compound, case, functional, remark, isotropic ²⁵Mg hyperfine coupling a [MHz], axial ²⁵Mg hyperfine coupling b (A∥ = a + 2b) [MHz]
magnesium oxide (MgO), "B-Sc pair (B_Mg–Sc_Mg), charge +1, spin 1/2, about Cs symmetry, nucleus: Mg with 6 O at 2.04 to 2.12 Å and 1 B at 2.53 Å, 2.53 Å from the atom with the most spin", PBEsol on HSE06 geometries, the isotropic part lacks core polarization, -6.34, -0.13